Computed values

1. 3C-carborundum, iron dopant on a silicon site: DD-RSH-CAM nearest-neighbour distance dNN of Fe (neighbour: C), charge -1 2.02 Å, magnitude of the Fe displacement from its lattice site for defect charge -1 0.00 Å